First-principles data

Ca4Pd3Ag (Pmm2) by r²SCAN => theoretical band gap 0.00 eV
Zr3NiCu2Al3(10-10) slab (P-62m), 5.6 Å thin film by LDA => theoretical band gap 0.00 eV
W2MoS4Te2 (Cm), sheet, 1 layer by HSE12s => theoretical band gap 1.97 eV
CrSeI (Pmmn) by HSEsol => theoretical band gap 0.87 eV
Sc2Pd2Ga(100) slab (Immm), 4.3 Å thin film by HSE06 => theoretical band gap 0.00 eV
Mn2CoZn, (110) film, about 8 Å thick, with Mg for the outermost Zn by HSE12s => theoretical band gap 0.00 eV
CdZn2O3(010) slab (Cc), 5.0 Å thin film by BEEF-vdW => theoretical band gap 1.04 eV
MgHg4SeTe4(010) slab (Imm2), 9.1 Å thin film by N12-SX (remark: doubtful: the cells may differ in a second way, such as a distortion that only some of them made, so their differences needn't come from the stated change) => theoretical band gap 1.24 eV
Ta3W5 (R32) by revTPSS => theoretical band gap 0.00 eV
Zn2InSb2 (P-3m1) by HSEsol+SOC => theoretical band gap 0.00 eV
SrBe2PAs(100) slab (I4mm), 5.6 Å thin film by LDA (remark: doubtful: the cells may differ in a second way, such as a distortion that only some of them made, so their differences needn't come from the stated change) => theoretical band gap 0.00 eV
Tl2ZrBr6, (001) thin film, film thickness ~12 Å, plane indexed on the ordered lattice, I replacing the outermost Br atoms by PBEsol => theoretical band gap 2.27 eV
Fe5Co (P-3m1), (11-20) surface, 5.9 Å film by r²SCAN => theoretical band gap 0.00 eV
Cu2CdSiS2Se2(110) slab (Fmm2), 8.3 Å thin film by PBEsol => theoretical band gap 0.38 eV
GaAl4AsSb4(11-20) slab (R3m), 8.6 Å thin film by PBEsol+D3(BJ) => theoretical band gap 0.82 eV
Sc2Ag3Ga2 (Cmmm) by PBEsol => theoretical band gap 0.00 eV